* In₂AsSe [P4/mmm, tetragonal]: r2SCAN meta-GGA r2SCAN resistivity of a square wire of width 8 nm at room temperature, including any spin-orbit correction 23.0 μΩ·cm, Drude momentum relaxation time of electrons at room temperature in r2SCAN, with any spin-orbit coupling correction included 9.4 fs, phonon-limited resistivity at 77 K from the Ziman formula (r2SCAN, including any spin-orbit correction) 2.61 μΩ·cm, r2SCAN plasma energy including any spin-orbit correction 6.04 eV, phonon-limited TCR at room temperature (r2SCAN, including any SOC correction) 0.350 % per K, resistivity along the most resistive direction divided by that along the least resistive (r²SCAN, any spin-orbit correction included) 1.12
* vanadium tungsten silicide (VW₂Si₆) [I4/mmm, tetragonal], (112) surface plane: r2SCAN meta-GGA vacuum work function 4.09 eV
* osmium gallium aluminum germanide (Os₄Ga₂Al₂Ge₃) [P4̄c2, tetragonal]: HSE06 hybrid DFT computed smallest direct gap 1.47 eV
* ordered Cd₀.₅Zn₀.₅As [Pca2₁, orthorhombic]: TASK computed Eg 0.84 eV
* Be₂PN₃ [Imm2, orthorhombic], temperature: 300, mass of: P, mass: 75.0: Boltzmann equation in r2SCAN, with P's mass set to 75 orientation-averaged phonon thermal conductivity at room temperature from the Boltzmann transport equation using r²SCAN and a modified mass for one element 152.91 W m⁻¹ K⁻¹, lattice thermal conductivity along the most conductive direction at room temperature (BTE, r2SCAN, atomic mass of one element changed) 241.71 W m⁻¹ K⁻¹, r2SCAN BTE phonon thermal conductivity κph in the direction of poorest heat conduction at room temperature, with one element assigned a different mass 100.60 W m⁻¹ K⁻¹, ratio of maximum to minimum directional lattice thermal conductivity at room temperature from the Boltzmann transport equation with r2SCAN and an altered atomic mass for one element 2.40, direction-averaged κL at room temperature without isotope scattering (r2SCAN phonon BTE, modified atomic mass for one element) 153.11 W m⁻¹ K⁻¹, average frequency-normalised phonon broadening at room temperature from Boltzmann transport in r2SCAN with a modified mass for one element 0.21 %
* B₂P₂H₇F₃ [P1, triclinic]: r2SCAN+rVV10 mass density 1.57 g/cm³, signed distance to the hull of all other phases (positive above) -16 meV/atom, atomization energy per atom 3.72 eV atom⁻¹
* ordered Ge₁.₅Si₀.₅Te₃ [R3, rhombohedral], temperature: 600, bands: hse06, carriers: electrons, doping: 19: AMSET without the carriers' screening of phonons (r2SCAN's bands fitted to HSE06's, with spin-orbit coupling) relative contribution of polar optical phonons to electron scattering in the pure crystal at 600 K 80 %, polar optical phonon scattering rate of electrons in the pure crystal at 600 K 36.2 per ps, Seebeck coefficient calculated with AMSET at 600 K and an electron concentration of 10¹⁹ cm⁻³ -432 μV/K
* scandium magnesium ruthenium antimonide (ScMgRuSb) [F4̄3m, cubic]: r2SCAN meta-GGA atomic volume 18.5 Å³/atom
* ordered MgSn₀.₅Ge₀.₅N₂ [Pmn2₁, orthorhombic]: r2SCAN meta-GGA formation energy -0.60 eV atom⁻¹
* zinc platinum oxide (Zn₂Pt₃O₈) [P4₃32, cubic]: r2SCAN meta-GGA atomic volume 11.7 Å³/atom
* Au₃Si₄P₄H [P3m1, trigonal]: r2SCAN meta-GGA compression modulus 62 GPa
* beryllium molybdenum oxide (Be₄MoO₇) [F4̄3m, cubic]: r2SCAN meta-GGA mass density 3.72 g/cm³, signed distance to the hull of all other phases (positive above) 65 meV/atom, atomization energy per atom 6.00 eV atom⁻¹